Calculated properties

Crystal, Symmetry, Theory, Remark, net magnetic moment μ [Bohr magnetons per atom]
Al4NiY, "Cmcm, no. 63", r2SCAN meta-GGA, -, 0.00
CsCu4TeSe2, P4/nmm, r2SCAN meta-GGA, -, 0.00
B4Ru5Y2, "Fmmm, no. 69", r2SCAN meta-GGA, -, 0.00
Pd2SbSm3Y2, "I-42m, no. 121", r2SCAN meta-GGA, 4f moments left out, 0.00
AlNb4Sn2Zr, "I4/mcm, no. 140", DFT (PBE), -, 0.00
Au3Sc2, "I4/mmm, no. 139", r2SCAN meta-GGA, -, 0.00
BaO3Po, "P21/m, no. 11", r2SCAN meta-GGA, -, 0.00
Ga6HZr2, "I4/mmm, no. 139", r2SCAN meta-GGA, -, 0.00
Br2TeTh, "Cmc21, no. 36", r2SCAN+rVV10, -, 0.00
Al7Cu3Ni, "R3m, no. 160", r2SCAN meta-GGA, -, 0.00
KNaHg2F6, Pmc21, r2SCAN meta-GGA, -, 0.00
BiZnO2Cl, P21/m, r2SCAN+rVV10, -, 0.00
Al2CNTi4, "P-3m1, no. 164", r2SCAN meta-GGA, -, 0.00
Sr3Y2Pd5, P4/mmm, r2SCAN meta-GGA, -, 0.00
Na2LiAlF6, P21/c, r2SCAN meta-GGA, -, 0.00
O6Sr2TaTl, "R3, no. 146", DFT (PBE), -, 0.00
caesium azide, "P4/mmm, no. 123", r2SCAN+rVV10, -, 0.00
Bi2GaNi3, "R-3m, no. 166", r2SCAN meta-GGA, -, 0.00
O6PbSrTe, "P312, no. 149", r2SCAN+rVV10, -, 0.00
Cl2Hg3O2, "P21/c, no. 14", r2SCAN meta-GGA, -, 0.00
perovskite calcium ferrate(IV), "Pnma, no. 62", r2SCAN+U, -, 0.80
AgGaP2S6, "C2, no. 5", optB86b-vdW, -, 0.00
BiBr6Cs2Cu, "Fm-3m, no. 225", r2SCAN+rVV10, -, 0.00
RbNaThF6, P-3, r2SCAN meta-GGA, -, 0.00